First-principles data

Ru3Al5 in #38, at the lattice parameters of Ag3Al5; HISS; density of states within about 0.2 eV of the Fermi level: 0.364 states/eV per atom
AuPd in #59; PBEsol; density of states within about 0.2 eV of the Fermi level: 0.954 states/eV per atom; Drude plasma energy (mean over directions): 5.715 eV; resistivity times mean free path, ρλ (mean over directions): 9.997 10⁻¹⁶ Ω m²
Cu6InSb in P-6m2; MS2; density of states within about 0.2 eV of the Fermi level: 0.306 states/eV per atom
Au2InSn in I-4m2, on the lattice of Au2PdSn; TM; density of states within about 0.2 eV of the Fermi level: 0.341 states/eV per atom; mean Fermi velocity: 10.83 10⁵ m/s
TaNb2W3C3 in #156; AM05; density of states within about 0.2 eV of the Fermi level: 0.354 states/eV per atom
BaWF6 in Fm-3m, +2% uniaxial strain along [001], other dimensions held; r2SCAN (remark: doubtful: the average over energy may be far from the value at the Fermi level itself, and can even change the other way); density of states within about 0.2 eV of the Fermi level: 1.974 states/eV per atom
Sr2CoIrIn4 in Amm2; HSEsol; density of states within about 0.2 eV of the Fermi level: 0.493 states/eV per atom
InBPAs in Pmm2; r2SCAN; density of states within about 0.2 eV of the Fermi level: 0.021 states/eV per atom; shear modulus (Hill average): 53.24 GPa; Young's modulus (Hill average): 133.9 GPa; Poisson's ratio (Hill average): 0.258; Vickers hardness (empirical estimate): 8.039 GPa; longitudinal speed of sound in a polycrystal: 5.683 km/s
MoNi5 in #65, at 4 gigapascals; HSE06; density of states within about 0.2 eV of the Fermi level: 0.447 states/eV per atom
AuGaSSe in P63mc; LDA; density of states within about 0.2 eV of the Fermi level: 0.693 states/eV per atom
hexagonal WC, uniaxial [0001] strain of +1.6%; WC; density of states within about 0.2 eV of the Fermi level: 0.139 states/eV per atom
LuAl2Si2 in #164, +0.8% isotropic strain within the (0001) plane; LDA; density of states within about 0.2 eV of the Fermi level: 0.299 states/eV per atom